Simulation summary

With r2SCAN+rVV10, we obtain for NaI(100) (Fm-3m)/CaTe(100) (Fm-3m) a work of separation of 0.589 J/m², a shortest distance across of 3.13 Å and an interface dipole of -0.446 eV.
With r2SCAN+rVV10, we obtain for P-421c Pd4Se(100) on Pm-3m ScF3(110) a shortest distance across of 2.33 Å and an interface dipole of -1.72 eV.